First-principles data

| Compound | Symmetry | System | Method | Largest shift of a host atom [Å] |
|---|---|---|---|---|
| Ba3Ca | P63/mmc | neutral C interstitial, 24-atom cell | r2SCAN | 0.533 |
| 3R-calcium disilicide | - | C_i^× defect, 48-atom simulation cell, -1.2% equibiaxial strain parallel to (0001) | PBEsol | 0.105 |
| Hf1 Se4 Zr1 | No. 164 | H_i^× defect, 24 atoms/cell | PBE+D3(BJ) | 0.198 |
| Pt2S2SeTe | Pm | neutral Se interstitial, 24-atom cell | PBE+D3(BJ) | 0.623 |